[HSE06] Co_Ti at the C49-TiSi2(010)/Si(001) interface, 1.69×10¹⁴ per cm² (remark: another sort of site lies lower; a lone dopant may differ; an idealized interface; the same calculation in r2SCAN failed its lab check): Schottky barrier height change for electrons relative to the clean interface = 0.07 eV
[r2SCAN] Sn in place of Si at the interface of ScSi(010) on Si(001), 0.42×10¹⁴ per cm² (remark: the Fermi level reaches a band edge; an idealized interface; this method failed its lab check): Schottky barrier height change for electrons relative to the clean interface = 0.00 eV